The etch step (*Si)2(*SiCl)SiCl + MeOH(g) → (*Si)2(*SiCl)Si(OCH3) + HCl(g) (MeOH replacing Cl) on Si(100)-(2×1), with one Cl on each dimer atom (1.18 nm² cell) was studied in HSE06-D3(BJ)//r2SCAN+rVV10 (remark: not checked against measurements), where its E<sub>ads</sub> = E(surface + reactant) − E(surface) − E(reactant) equals -0.18 eV, its E<sub>rxn</sub> (non-interacting products minus non-interacting reactants) equals 0.14 eV, its energy of reaction from infinitely separated reactants to surface-bound products prior to desorption equals 0.14 eV and its energy required to desorb the volatile reaction product equals 0.00 eV. The reaction O-Sn(NMe2)3* + NH2 → O-Sn(NMe2)2(NMeCH2)* + NH3 (hydrogen abstraction by a radical; following O-H* + Sn(NMe2)4 → O-Sn(NMe2)3* + HNMe2; the grafted Sn is bonded to one O of the surface) on hydroxylated α-cristobalite SiO<sub>2</sub>(101) with 4.9 single silanols per nm² (1.63 nm² simulation cell) was studied in HSE06-D3(BJ)//r2SCAN+rVV10 (remark: not checked against measurements), where its adsorption energy before reaction, E(adsorbed) − E(separated) equals -0.10 eV, its reaction energy with both reactants and products at infinite separation equals -0.82 eV, its E<sub>rxn</sub> with the gaseous product still adsorbed, relative to the separated reactants equals -1.31 eV and its energy needed to release the adsorbed product into the gas phase equals 0.49 eV.